Simulation summary

- amorphous InGaZnO4, nearest metal to an H on metal at an O vacancy holding one H (charge -1; with two electrons trapped on metals): HSE06 ΔSCF on r²SCAN geometries (remark: not checked against measurements; a learned potential made the glass; some sites may ionize in a larger cell; some sites include a lasting rearrangement of the glass; most sites are probably less stable than at charge +1) site-to-site variation (1σ) in the Zn 2p core-level shift across the 15 sites where the atom in question is Zn 0.20 eV